HSE06 with spin-orbit coupling run on orthorhombic cesium lead trifluoride (Amm2) finished: uniaxial spin fraction at the CB edge (HSE06) = 91 %, spin splitting at the bottom of the conduction band with the HSE06 hybrid functional = 391 meV, HSE06+SOC band gap = 3.47 eV, fraction of the valence-band-edge spin texture along a single axis (HSE06) = 54 %, spin splitting at the top of the valence band with the HSE06 hybrid functional = 42 meV, VBM k-linear spin-splitting strength (HSE06+SOC) = 0.52 eV Å
r2SCAN run on tetragonal CuB4As3S2 (I-4m2), temperature: 300 finished: maximum directional lattice thermal conductivity at 300 K from the Boltzmann transport equation with r2SCAN = 32.67 W/(m K), directionally averaged lattice thermal conductivity κ_l at 300 K for a monoisotopic composition (Peierls–Boltzmann equation, r2SCAN) = 26.32 W/(m K), τ_4ph⁻¹/τ_tot⁻¹ for heat-carrying modes (r2SCAN-BTE, T = 300 K) = 8.4 %, κ-weighted median phonon MFP (r2SCAN, BTE, 300 K) = 98.5 nm, aa component of the lattice thermal conductivity tensor at 300 K (BTE with r2SCAN force constants) = 32.67 W/(m K), b-axis lattice thermal conductivity at 300 K from the Boltzmann transport equation with r2SCAN = 32.67 W/(m K)
HSE06 with spin-orbit coupling where it matters, over all directions run on rhombohedral GaAlGe2Si4Te2 (R3m) finished: electron effective mass m* = 0.43 m_0
r2SCAN run on trigonal Cu4ZnS5 (P3m1) finished: E_f = -0.4 eV atom⁻¹